Calculated properties

[r2SCAN meta-GGA] Ca₂PdAl₃ (No. 166): cell length a = 5.552 angstrom, c lattice constant = 13.55 angstrom
[evGW0@r2SCAN] GaAl₄BN₆ (No. 143), point defect V(Ga)×, 72-atom simulation cell: calculated widest band gap in the vicinity of the Fermi level = 2.872 eV, calculated energy gap between occupied and unoccupied states = 1.806 eV
[r2SCAN+SOC] Sr₂Au₃Ga (No. 25), point defect Si(Ga), on 1 of 4 sublattice sites (remark: doubtful: it includes the strain energy of another functional's geometry): substitution energy E_sub = 0.1 eV
[r2SCAN meta-GGA] MgZnSi₂Sb₂As₂ (No. 5): hole eff. mass (directional harmonic avg.) = 0.202 m_0, G_H = 32.16 GPa, Hill-averaged Young's modulus = 81.73 GPa, enthalpy of mixing ΔH_mix from the I212121 end members MgSiSbAs and ZnSiSbAs = 11.36 meV/atom, ν_VRH = 0.271, v_L (polycrystal) = 4.827 km s⁻¹
[r2SCAN meta-GGA] Ta2Al (I4/mcm), (101) surface, 9.9 Å film: average nearest-neighbor distance = 2.654 angstrom, z_max − z_min of the slab's atomic positions = 8.502 angstrom, separation of the closest pair of atoms = 2.576 angstrom
[r2SCAN meta-GGA] CrCuMn₂O₄F₄ (No. 71): net magnetization = 0.9 μ_B/atom
[r2SCAN meta-GGA] Sr₂MgRhO₆(1 0 0) surface (No. 87), 5.5 Å thick layer (remark: not the ground state): net magnetization = 0.3 μ_B/atom
[HSE06 hybrid DFT] Pd₃AgCu₂ (No. 123), point defect Cu(Pd)× (8-fold site), pure-element reservoirs, 24-atom supercell (remark: doubtful: it includes the strain energy of another functional's geometry): energy of formation = 0.0 eV